{"compound": "PbSi3C3Sn", "space_group": "P3m1", "system": "+1.5% [1-100]/[0001] shear strain", "method": "rVV10", "density of states N(E) averaged over approximately EF ± 0.2 eV [states/eV per atom]": 0.213, "E_strain [meV/atom]": -0.232, "shear stress [GPa]": -0.255}
{"compound": "BaCaTi2O6 (barium calcium titanium oxide)", "space_group": "P4mm", "system": "using the BaSrTi2O6 cell parameters", "method": "HSE03", "theoretical E_gap [eV]": 3.2}